{"formula": "elementary step CH2* + O* → CH* + OH* on Rh(100)", "xc": "RPBE//rev-vdW-DF2", "remark": "not checked against measurements", "reaction energy relative to isolated adsorbed species, without coadsorbate interactions [eV]": -0.91}
{"formula": "decomposition of SiCl2I* into SiClI* and Cl* over Ni/Si-terminated NiSi(010) (lattice constants ordered b < a < c)", "xc": "r2SCAN+rVV10//rev-vdW-DF2", "remark": "not checked against measurements", "reaction energy relative to isolated adsorbed species, without coadsorbate interactions [eV]": -0.95}
{"formula": "bond scission of adsorbed CH3NH2 that gives CH3* and NH2* on the Al-terminated (100) surface of NiAl", "xc": "rev-vdW-DF2", "remark": "not checked against measurements", "reaction energy relative to isolated adsorbed species, without coadsorbate interactions [eV]": -1.58}
{"formula": "hydroxylated monoclinic HfO2(001), with 7.6 bridging OH per nm²", "case": "reaction O-H* + O-Sn(NMe2)3* → (O)2Sn(NMe2)2* + HNMe2 (later ligand exchange; following O-H* + Sn(NMe2)4 → O-Sn(NMe2)3* + HNMe2; the grafted Sn is bonded to two O and one OH of the surface), 1.06 nm² cell", "xc": "RPBE//r2SCAN+rVV10", "remark": "not checked against measurements", "energy of the separated products relative to the initial state [eV]": -0.77, "energy change to the adsorbed products, before desorption [eV]": -0.70, "volatile by-product desorption energy [eV]": -0.07}